Formula & Symmetry & System & Method & Result \\
\hline
tetragonal Ru-In compound RuIn$_{2}$ & P4/mmm & - & DFT-PBEsol & mean density of states in a window of roughly ±0.4 eV centred on E$_{F}$ 0.474 states/eV per atom \\
hexagonal ScCo$_{6}$Ge$_{6}$ (scandium cobalt germanide) & P6/mmm & (10$\bar{1}$1) facet, film thickness 11.3 Å & DFT-PBEsol & mean density of states in a window of roughly ±0.2 eV centred on E$_{F}$ 0.720 states/eV per atom \\
GaAl4PSb4 & Imm2 & (100) surface, 6.4 Å film & TASK & electron affinity (EA) 4.61 eV \\
monoclinic Ba$_{2}$SrMg$_{3}$O$_{6}$ (barium strontium magnesium oxide) & C2 & - & DFT-PBEsol & average ε$_{∞}$ 3.624; mean long-wavelength refractive index 1.904 \\
tetragonal FeAlGe (iron aluminum germanide) & I4mm & Ge-site Sn (SnGe), substituted fraction x = 1/9 & DFT-r2SCAN & substitution energy E$_{sub}$ 0.97 eV \\
trigonal SrH$_{2}$S$_{2}$ & P$\bar{3}$m1 & neutral vacant Sr site (VSr), 45-atom host supercell & r2SCAN+D3(BJ) & average nearest-neighbor outward relaxation at the defect site -0.034 Å; maximum atomic displacement in the host lattice 0.894 Å \\
monoclinic YGaAl$_{2}$N$_{4}$ (yttrium gallium aluminum nitride) & Pm & neutral vacant N site (VN) (next to 3 Al), 32-atom host supercell & DFT-HSE06 & computed largest gap near E$_{F}$ 1.098 eV; computed ε(lowest unoccupied) − ε(highest occupied) 1.016 eV; net spin magnetic moment per cell 1 Bohr magnetons; largest local spin magnetic moment μ$_{spin}$ 0.069 Bohr magnetons \\
cubic Nb-Mo compound Nb$_{9}$Mo$_{7}$ & Pm$\bar{3}$m & Nb-site Hf (HfNb) (next to 7 Mo and 1 Nb), substituted fraction x = 1/18 & DFT-r2SCAN & a-axis lattice constant 6.465 Å; average distance from the dopant site to its 8 nearest neighbors 2.835 Å; change in average atomic volume 0.464 % \\